Crystal & Space group & Case & Functional & Remark & Result \\
\hline
ion-pair production in the gas phase (e + SnCl(OH)$_{3}$ → SnCl(OH)$_{2}$⁺ + OH⁻ + e) & - & - & B2GP-PLYP-D3(BJ)//ωB97X-D3(BJ) & not checked against measurements & thermochemical threshold energy at 0 K 10.21 eV \\
Zr_Hf at the head-to-tail 90° (011) DW in o-Hf$_{0.5}$Zr$_{0.5}$O$_{2}$ (Pca21) & - & a twin that exchanges b and c, by the operation (a,c,b), cations ordered in planes that alternate along a, charge 0, defect at (0, 0, 0) of the non-polar parent's cell, one defect per 75 Å² of wall & r²SCAN on r²SCAN+rVV10 geometries & not checked against measurements & binding energy to the wall (positive if they attract) 0.002 eV; size of its energy difference between the two domains 0.000 eV \\
zinc-blende GaP & F-43m & vacancy of P, in its lowest form at each charge & r2SCAN meta-GGA & one charge would lose its carrier to a band; not checked against measurements & transition level above valence band (+3/+1) -0.13 eV; pressure coefficient of the transition level's height above the valence band (+3/+1) -87 meV/GPa; pressure coefficient of the transition level's depth below the conduction band (+3/+1) 68 meV/GPa \\
gas-phase reaction PH2(vinyl) → PH + C2H4 & - & - & r²SCAN-D4//PBE0-D3(BJ) & not checked against measurements & reaction enthalpy at 298 K 193.8 kJ/mol \\
amorphous multicomponent oxide with In, Ga and Zn cations in a mole ratio of 2:2:1 & - & O atom (bonded to 1 In, 2 Ga and 1 Zn; 2.40 Å from the defect) at interstitial H (charge -1; as H on metal; nearest metals Ga at 1.8 Å, Zn at 1.9 Å, In at 2.0 Å, Ga at 3.3 Å and Zn at 3.7 Å) & HSE06 on r²SCAN geometries & such values missed their lab check; a learned potential made the glass; usually not the lowest form at this charge & quadrupole coupling C_Q of ¹⁷O -4.40 MHz \\
clean Cu(111) compared with amorphous SiO$_{2}$ with an OH density of 4.1 nm⁻² & - & initial uptake of (cyclopentadienyl)tris(dimethylamido)hafnium after the inhibitor (dimethylamino)trimethylsilane (100 Pa; a full layer wherever it stays), precursor partial pressure 10 Pa & transition-state theory on rev-vdW-DF2//r²SCAN+rVV10 (no better than guessing on published processes) & this method missed its lab check on sticking probabilities; first steps on ideal surfaces, not a film's selectivity; one patch of a glass that a learned potential made; the slab has a lower form; this approach missed its lab check on selectivity; uptake on Cu(111) may be too high; uptake on SiO2 is rough & log10 of the uptake rate on Cu(111) over that on SiO2 (150 °C) 32.4; log10 of the uptake rate on Cu(111) over that on SiO2 (250 °C) 26.7 \\
free-standing puckered SnSe ML with Sb at one Sn site & - & - & r²SCAN+rVV10 with spin–orbit coupling & such values missed their lab check & transition level above valence band (+1/-1) 0.86 eV; transition level below conduction band (+1/-1) 0.44 eV; transition level relative to the vacuum level (+1/-1) -3.78 eV \\
WSi$_{2}$ & - & [001] step on the (110) surface, C11b structure, unreconstructed, one layer high, from the vicinal (210) surface with terraces 6.8 Å wide, mean over the Si atoms with 8 neighbours within 3.13 Å & DFT (PBEsol) & - & outward displacement from the bulk site (normal to the vicinal surface) 0.02 Å; mean change in its bond lengths from the bulk -0.4 % \\
cyclo[CCHCH$_{2}$CH$_{2}$CHCH]* + * → cyclo[CCHCH$_{2}$CHCHCH]* + H* over Co(0001) & - & - & harmonic transition-state theory on optB88-vdW//rev-vdW-DF2 & the same calculation in rev-vdW-DF2 missed its lab check on barriers & log10 of the forward rate constant in s⁻¹ (200 °C) 10.2; log10 of the forward rate constant in s⁻¹ (300 °C) 10.7; log10 of the forward rate constant in s⁻¹ (400 °C) 11.0; log10 of the backward rate constant in s⁻¹ (300 °C, per site at unit coverages) 7.8 \\
one added water molecule (whole or as two hydroxyls) in amorphous Ga-Zn oxide (Ga:Zn = 1:2) & - & at a site beside a void where it rests at charge 0 as two hydroxyls, with O bonded to Ga at 1.87 Å, Zn at 1.98 Å, and O bonded to Zn at 1.95 Å, Zn at 2.03 Å, Zn at 2.05 Å & HSE06 (relaxed in HSE06) & a learned potential made the glass; not checked against measurements, and a related check on crystals missed; one site in one model; includes a lasting rearrangement of the glass & energy as two hydroxyls less that as the whole molecule -0.72 eV \\
one Ga adatom on unpassivated Si(100) with buckled Si–Si dimers in a p(2×2) arrangement & - & - & r²SCAN+rVV10 & this method missed its lab check on barriers; may depend on the cell and k-mesh & hopping diffusion barrier in the easiest direction 0.433 eV; hopping diffusion barrier in the second easiest direction 0.525 eV \\
cubic BP & F-43m & vacancy Frank partial, Burgers vector b = 1/3⟨111⟩, dislocation line ∥ ⟨110⟩, stacking fault plane (111), most stable core found, periodic dipole array, core–core distance 13 Å & r2SCAN meta-GGA & not checked against measurements & shortest B-P bond (at the B core) 1.86 Å; longest B-P bond (at the B core) 2.14 Å; shortest B-B bond (at the B core) 1.73 Å; longest B-B bond (at the B core) 1.89 Å \\
gaseous POCl2⁺ & - & singlet, cation of: dichlorooxophosphorus & ωB97X-D3(BJ) & - & Hirshfeld charge on the P atom 0.66 e; Hirshfeld charge on the O atom -0.18 e; Hirshfeld charge on each Cl atom 0.26 e \\
2H-MoS$_{2}$ & - & H$_\text{i}$-Cl$_\text{S}$ complex, 2H polytype, at the measured lattice, charge 0, atom: S with 3 Mo at 2.38 to 2.42 Å, 3.7 Å from the defect & r²SCAN ΔSCF & such values missed their lab check, which had only other elements & core-level S 2p binding-energy shift (relative to the perfect crystal) -0.18 eV; initial-state part of the S 2p shift (relative to the perfect crystal) -0.16 eV; final-state (screening) part of the S 2p shift (relative to the perfect crystal) -0.02 eV \\
bare (111) face of copper & - & reaction Ru(EtCp)2 → Ru(EtCp)* + EtCp* (Ru(EtCp)2 = bis(ethylcyclopentadienyl)ruthenium) at a full inhibitor layer of acetic acid (bound by AcOH → C2H3O2* + ½ H2; 6.7 per nm²), less one molecule per cell,, supercell area of 1.48 nm² & r²SCAN+rVV10 & not checked against measurements; a product has no bond to the surface, and might desorb; the inhibitors move aside, over an unknown barrier & reaction energy (from the separated reactants to the adsorbed products) 1.67 eV \\
gas-phase reaction MgCpEt → MgCp + Et & - & - & a collision-limit estimate on ωB97M(2)//PBE0-D3(BJ) & not checked against measurements & log10 of an upper bound on the high-pressure rate constant in s⁻¹ (200 °C) -7.7; log10 of an upper bound on the high-pressure rate constant in s⁻¹ (300 °C) -3.1; log10 of an upper bound on the high-pressure rate constant in s⁻¹ (400 °C) 0.1 \\
aqueous-phase reaction of F⁻ with GeH$_{2}$(SiH$_{3}$)-H (SiGe cluster model) that breaks the Ge-H bond & - & 3 more waters included explicitly, 1 mol dm⁻³ etchant, proceeds directly with no adduct & r²SCAN-D4/SMD//B3LYP-D4 & this method missed its lab check; the change with temperature is unreliable; ωB97M-V's barriers for Ge and SiGe are far above those from measured etch rates & log10 of the Eyring rate per bond in s⁻¹ (80 °C, 1 mol/L of etchant) -12.7 \\
Ir(111) surface with a 1/4 ML (2×2) oxygen overlayer in fcc hollow sites & - & C atom (bonded to H, 2 C and Ir, and to Ir of the surface) of intact adsorbed (1,3-cyclohexadiene)(methylcyclopentadienyl)iridium, adsorbate coverage of 0.98 per nm² & PBEsol ΔSCF on r²SCAN+rVV10 geometries & not checked against measurements & core-level C 1s binding-energy shift (relative to C bonded to H, 2 C and Ir in gaseous Ir(MeCp)(chd), 1.43, 1.44 and 2.19 Å from its heavy neighbours, after adding the adsorbate-free surface's work function) 0.69 eV \\
dissociation step AlH(N(CH$_{3}$)$_{3}$)(ad) → AlH(ad) + N(CH$_{3}$)$_{3}$(ad) on the Al-terminated Al$_{3}$Ti(110) slab & - & - & rev-vdW-DF2 & this method puts whole depositions too far uphill & reaction energy (each species adsorbed separately) -0.05 eV \\
amorphous HfO2 with 6.7 OH per nm² & - & reaction [C6H6N]* + HfI4 → I* + [C6H6N]HfI3 at a full inhibitor layer of aniline (bound by aniline + OH* → C6H6N* + H2O; 4.2 per nm²), less one molecule per cell,, 1.19 nm² cell, gas at 10 Pa & transition-state theory on rev-vdW-DF2//r²SCAN+rVV10 & not checked against measurements; from a constrained structure, not a true saddle; one patch of a glass that a learned potential made; the constraint may raise the top; with estimated vibrations & Arrhenius activation energy of the reaction from the adsorbed state (250 °C) 0.88 eV; log10 of the rate constant of the reaction from the adsorbed state in s⁻¹ (250 °C) 3.8; log10 of the reaction probability per collision (250 °C) -9.8 \\
V_N near the interface of coherently strained Al$_{0.5}$Ga$_{0.5}$N on GaN(0001) & - & 1.0 Å deep in Al$_{0.5}$Ga$_{0.5}$N, from interface 1 (Ga-polar (0001) GaN against Al$_{0.5}$Ga$_{0.5}$N), coordinated by 1 Al and 3 Ga & HSE06 hybrid DFT & one site in one model; this method missed its lab check & vertical level above valence band of GaN (charge +1 to 0) 3.87 eV; relaxation energy after the vertical transition (charge +1 to 0) 0.71 eV; vertical level above valence band of GaN (charge 0 to +1) 2.31 eV; relaxation energy after the vertical transition (charge 0 to +1) 0.85 eV; mass-weighted displacement ΔQ between the charge states (+1/0) 3.0 amu^½ Å \\
Mo(110) surface reaction step MoCl$_{4}$(s) + BH$_{2}$(s) → MoCl$_{3}$(s) + BH$_{2}$Cl(s), with (s) denoting an adsorbed surface species & - & - & harmonic transition-state theory on rev-vdW-DF2 & this method missed its lab check on barriers; only an estimate, as no saddle converged & log10 of the forward rate constant in s⁻¹ (200 °C, per site at unit coverages) -0.1; log10 of the forward rate constant in s⁻¹ (300 °C, per site at unit coverages) 2.2; log10 of the forward rate constant in s⁻¹ (400 °C, per site at unit coverages) 3.8; log10 of the backward rate constant in s⁻¹ (300 °C, per site at unit coverages) 13.1 \\
amorphous multicomponent oxide with In, Ga and Zn cations in a mole ratio of 3:1:1 & - & O atom (bonded to 2 In and 2 Zn at 1.96 to 2.23 Å), sample 2, generated by quenching, no defect introduced & r2SCAN meta-GGA & such values missed their lab check; a learned potential made the glass & quadrupole coupling C_Q of ¹⁷O 2.99 MHz; field-gradient asymmetry η 0.63 \\
Pt_4 on clean Ti-terminated TiN(111) & - & unreacted on the surface & RPBE & the same calculation in r2SCAN+rVV10 missed its lab check; a larger cell may hold a lower, longer shape; the slab's magnetism may be an artefact & energy of the heaped or upright form less the flat-lying form 2.85 eV \\
AlN(10-10), with one F on each top Al and one H on each top N, after replacing 6.5 N per nm² by 3 F each & - & reaction N(surface) + 3 HF(g) → 3 F(surface) + NH3(g), cell area 0.93 nm² & r²SCAN+rVV10 & not checked against measurements; a rebuilt layer, which a real surface needn't reach & mean reaction energy (from zero up to this coverage) -3.47 eV; mean reaction energy (from 4.3 per nm² up to this coverage) -4.13 eV \\
gaseous TeH(SMe) & - & name: hydrido(methanethiolato)tellurium & ωB97X-D3(BJ) & - & Hirshfeld charge on the Te atom 0.06 e; Hirshfeld charge on the lone H on the central Te 0.00 e; Hirshfeld charge on the methanethiolato ligand -0.06 e \\
reaction Rh(EtCp)(CO)2(g) + 2 N2O(g) → Rh(s) + cyclo[C(CHCH3)CHCHCHCH](g) + 2 CO2(g) + 1/2 H2(g) + 2 N2(g) & - & - & rev-vdW-DF2 & this method missed its lab check, putting depositions too far uphill & electronic reaction energy -4.40 eV; reaction free energy with each gas at 1 bar (200 °C) -6.22 eV; reaction free energy with each gas at 1 bar (300 °C) -6.56 eV; reaction free energy with each gas at 1 bar (400 °C) -6.89 eV \\
pre-reaction adduct of MoOF$_{4}$ with Si(NH$_{2}$)$_{4}$ on the gas-phase route to MoO(NHSi(NH$_{2}$)$_{3}$)F$_{3}$ + HF & - & singlet; second reactant: a molecular model of an amino group; surface modeled: silicon nitride & ωB97X-D3(BJ) & - & Mo-F distance (bond that the reaction breaks) 1.85 Å; Mo-F Mayer bond order (bond that the reaction breaks) 0.90; H-N distance (bond that the reaction breaks) 1.02 Å; H-N Mayer bond order (bond that the reaction breaks) 0.92; Mo-N distance (bond that the reaction forms) 2.40 Å; Mo-N Mayer bond order (bond that the reaction forms) 0.42 \\
gaseous [In(vinyl)Cl2]2 & - & - & PBE0-D3(BJ) & - & dipole moment 0.92 D; HOMO energy -8.45 eV; computed HOMO-LUMO gap 6.82 eV; zero-point energy 232.6 kJ/mol; standard entropy at 298 K 573 J/(mol K); harmonic wavenumber of the strongest infrared band 239 cm-1 \\
charge-compensated Pb-doped tetragonal HfO$_{2}$ (P42/nmc) with Pb on 9.38% of cation sites and vacancies on 4.69% of O sites & - & fully relaxed, single Hf$_{29}$Pb$_{3}$O$_{61}$ SQS & HSE06 on r²SCAN+rVV10 geometries & not checked against measurements; the tetragonal cell is distorted, and is tetragonal only on average & highest filled level relative to the polar Pca21 phase's (aligned at the anions) 0.26 eV; lowest empty level relative to the polar Pca21 phase's (aligned at the anions) 0.52 eV \\
substitutional F at the O site in a-InGaZnO with In:Ga:Zn = 2:1:3 & - & O site, d(Zn–O) = 1.88, 1.92 Å and d(In–O) = 2.04 Å in the defect-free cell & DD-PBE0 & a learned potential made the glass; not checked against measurements; one site in one model & transition level below conduction band (+1/-1) -0.40 eV \\
amorphous multicomponent oxide with In, Ga and Zn cations in a mole ratio of 3:1:2 & - & O atom (bonded to 2 In and 1 Ga; 3.21 Å from the defect) at an O vacancy holding one H (charge +1; as H on metal; the missing O was bonded to 3 In and 1 Zn; nearest metals Zn at 2.0 Å, In at 2.2 Å, In at 2.5 Å, In at 2.5 Å and In at 3.6 Å) & r2SCAN meta-GGA & not checked against measurements; a learned potential made the glass; without the cell's charged background, about 0.2 eV higher per unit of positive charge; with the core hole its sign may differ & initial-state O 1s binding-energy shift (relative to its element's mean in the defect-free film) -0.33 eV; initial-state O 1s binding-energy shift (relative to the same atom without the defect) 0.23 eV \\